Computed values

formula & system & functional & remark & smallest-magnitude principal value of the ⁴⁵Sc hyperfine tensor [MHz] & ⁴⁵Sc A-tensor principal component of intermediate magnitude [MHz] & largest-magnitude principal value of the ⁴⁵Sc hyperfine tensor [MHz] & core contribution to the ⁴⁵Sc Fermi contact term [MHz] \\
\hline
alpha-gallium(III) nitride & nearest-neighbor Zn(Ga)–Sc(Ga) pair, charge 0, spin 1/2, about Cs symmetry, nucleus: Sc with 4 N at 2.06 Å, part of the defect, 5.05 Å from the atom with the most spin & HSE06 & transition-metal guests' couplings missed their lab check & 8.53 & 8.87 & 16.9 & -1.07 \\